Calculated properties

HSE06+D3 gives C49 zirconium disilicide a bulk elastic modulus of 149 GPa.